* CrV2O5 (Cc): r2SCAN+U average on-site plus induced spin moment μ_s per Cr 3 μ_B
* CaVTeO6 (P-31c): DFT (r2SCAN) average on-site plus induced spin moment μ_s per V 1 μ_B
* Mn2Si(P2O7)2 (C2/c): r2SCAN+U average on-site plus induced spin moment μ_s per Mn 5 μ_B
* CaMnFeF6 (P42nm): r2SCAN+U average on-site plus induced spin moment μ_s per Mn 5 μ_B, average on-site plus induced spin moment μ_s per Fe 4 μ_B
* MnSn2(BO3)2 (C2/m): r2SCAN+U+rVV10 average on-site plus induced spin moment μ_s per Mn 5 μ_B
* SrLaFeTiO6 (F-43m): r2SCAN+U average on-site plus induced spin moment μ_s per Fe 5 μ_B
* FeGeF6 (P-1): r2SCAN+U average on-site plus induced spin moment μ_s per Fe 4 μ_B
* KCoIrSe3 (P21/m): DFT (r2SCAN) (remark: With all its spins parallel, the crystal lies 66 meV per spin above this order in r2SCAN, which is far more than in the model. So its spins don't follow the model, and none of these values can be relied on) average on-site plus induced spin moment μ_s per Co 2.7 μ_B
* CsMnCr2O8 (P-1): r2SCAN+U average on-site plus induced spin moment μ_s per Mn 4 μ_B
* Cs3Mn2I8 (R-3m): DFT (r2SCAN) average on-site plus induced spin moment μ_s per Mn 4.49 μ_B
* LiY2MnS5 (Cmc21): DFT (r2SCAN) average on-site plus induced spin moment μ_s per Mn 3.81 μ_B
* Tl2CuCoO4 (Fddd): r2SCAN+U+rVV10 average on-site plus induced spin moment μ_s per Co 2 μ_B
* PbTc(PO4)2 (C2/m): DFT (r2SCAN) average on-site plus induced spin moment μ_s per Tc 3 μ_B
* Ra2MnSi2O7 (P-421m): r2SCAN+U average on-site plus induced spin moment μ_s per Mn 5 μ_B
* EuAl2Se2S2 (Cccm): r2SCAN+U average on-site plus induced spin moment μ_s per Eu 6.98 μ_B
* SnMoF6 (P-1): r2SCAN+U average on-site plus induced spin moment μ_s per Mo 2 μ_B